Simulation summary

Ta2O5-HfO2-ZrO2 glass (molar ratio 50.4:34.6:15)
functional: r2SCAN
remark: a learned potential made the glass
εs: 18.060

Hf0.5La0.29Zr0.21O1.42N0.29 glass
functional: r2SCAN
remark: a learned potential made the glass
εs: 23.501

SiO2-Y2O3 glass (molar ratio 80.2:19.8)
functional: r2SCAN
remark: a learned potential made the glass
εs: 8.019

amorphous B31Si26Al24Ti19 oxide
functional: r2SCAN
remark: a learned potential made the glass
εs: 6.112

Al2O3-HfO2-MgO glass (molar ratio 37:43.8:19.2)
functional: r2SCAN
remark: a learned potential made the glass
εs: 12.387

B54N46 glass (2.716 g/cc)
functional: r2SCAN
remark: a learned potential made the glass
εs: 9.027

amorphous Ge33Se61Te6
functional: r2SCAN
remark: a learned potential made the glass
εs: 9.139

amorphous Si56Sr35P9 oxide
functional: r2SCAN
remark: a learned potential made the glass
εs: 7.397

amorphous Si70K30 oxide
functional: r2SCAN
remark: a learned potential made the glass
εs: 5.578

Ga2O3-In2O3-ZnO glass (36 mol% Ga2O3 and 24 mol% In2O3, balance ZnO)
functional: r2SCAN
remark: a learned potential made the glass
εs: 13.330

HfO2-Ta2O5-TiO2 glass (molar ratio 62.4:17.6:20)
functional: r2SCAN
remark: a learned potential made the glass
εs: 21.332

SiO2-B2O3-ZnO-Na2O glass (molar ratio 48.1:16:28.4:7.4)
functional: r2SCAN
remark: a learned potential made the glass
εs: 5.554

Si0.6Mg0.4O0.73N0.58 glass
functional: r2SCAN
remark: a learned potential made the glass
εs: 8.491

Ge32Se30S28Te10 glass
functional: r2SCAN
remark: a learned potential made the glass
εs: 8.756

SiO2-Al2O3-SrO glass (molar ratio 53.8:17:29.2)
functional: r2SCAN
remark: a learned potential made the glass
εs: 7.573

ZrO2-SrO glass (molar ratio 60:40)
functional: r2SCAN
remark: a learned potential made the glass
εs: 20.290

Si0.63Al0.37ON0.54 glass
functional: r2SCAN
remark: a learned potential made the glass
εs: 6.704

amorphous Ge49Se39S12
functional: r2SCAN
remark: a learned potential made the glass
εs: 18.418

Y2O3-HfO2-ZrO2-Al2O3 glass (molar ratio 29.3:32.7:31.3:6.8)
functional: r2SCAN
remark: a learned potential made the glass
εs: 20.920

HfO2-Nb2O5-ZrO2 glass (molar ratio 56.8:18.3:24.9)
functional: r2SCAN
remark: a learned potential made the glass
εs: 20.111

Ta2O5-ZrO2 glass (molar ratio 75.4:24.6)
functional: r2SCAN
remark: a learned potential made the glass
εs: 19.623

B0.35Si0.33Al0.32O0.87N0.53 glass
functional: r2SCAN
remark: a learned potential made the glass
εs: 6.126

amorphous Sn56Mg23Zn16W5 oxide
functional: r2SCAN
remark: a learned potential made the glass
εs: 13.429

Ge34As30Te22Se14 glass
functional: r2SCAN
remark: a learned potential made the glass
εs: 19.459